PBEsol gives ordered Ta0.5Nb2.5Ir in I4/mmm, #139 a formation enthalpy of -0.26 eV/atom.